According to r2SCAN with HSE06 band edges, a substitutional vanadium impurity at the Li site in Li7NbO6 (space group R3, #146) (on the 9b lattice site at 0.01, 0.39, 0.46) (remark: The perfect crystal gains by a distortion that a defect or a carrier set off in another calculation, so it is probably unstable at 0 K, and these numbers are for the undistorted form) has a (1+/2+) CTL below the CBM of 1.65 eV.